DFT results

KNaB2O4 [P21/m] by hybrid DFT (HSE06) → heat of formation -2.3 eV/atom
Ra2SrAg3Sb3 [P6_322, no. 182] by r²SCAN+rVV10 → density ρ 7.17 g/cm^3, ΔE vs. competing phases 20 meV atom⁻¹, cohesive energy (E_coh) 3.40 eV/atom